First-principles data

crystal, space group, system, theory, remark, result
NiWSi, Pnma, "(001) face, 3.5 Å film", DFT-PBEsol, -, density of states within about 0.2 eV of the Fermi level 0.704 states/eV per atom
Ti4BiN2S, P-6m2, "(11-20) surface, 4.8 Å film", r2SCAN+SOC, -, density of states within about 0.2 eV of the Fermi level 0.657 states/eV per atom
ordered Ba0.0625Sr0.9375, P4/mmm, "neutral barium self-interstitial, 32-atom cell", DFT-r2SCAN, -, density of states within about 0.4 eV of the Fermi level 1.230 states/eV per atom
ZrFeAs2, P4/nmm, "neutral arsenic antisite on the iron site, 32-atom cell", DFT-PBEsol, -, density of states within about 0.4 eV of the Fermi level 0.660 states/eV per atom
Cd7Se6Te, R3m, "neutral vacant selenium site (site 1 of 6), 42-atom cell", WC, -, theoretical gap between filled and empty levels 0.037 eV
Pt3CaP, Pm, "neutral vacant calcium site, 30-atom cell, from the pure elements", rev-vdW-DF2, doubtful: it includes the strain energy of another functional's geometry, formation energy 3.77 eV
GeSiC, I4_1md, "(110) face, 7.1 Å film", DFT-HSE06, -, electron affinity 4.64 eV
Al2ZnSeTe3, P1, "neutral vacant zinc site, 35-atom cell", N12, -, theoretical widest gap near the Fermi level 1.564 eV; theoretical gap between filled and empty levels 0.000 eV
AgH3NBr, P2_1/m, "mercury substituting for silver, 1 in 8", DFT-HSE06, doubtful, theoretical widest gap near the Fermi level 1.481 eV
ordered W0.5Mo0.5Ge2, -, "film with its surfaces parallel to the (110) planes, about 9 Å thick, with V for the outermost Mo", HSE12, -, theoretical band gap 0.00 eV
Sc3Ga4AlAs8, Pm, -, DFT-PBEsol, doubtful, hole mass (harmonic mean over directions) 0.194 m_e
CoMnTiGe, F-43m, -, DFT-r2SCAN, doubtful: it includes the strain energy of another functional's geometry, formation energy -0.35 eV per atom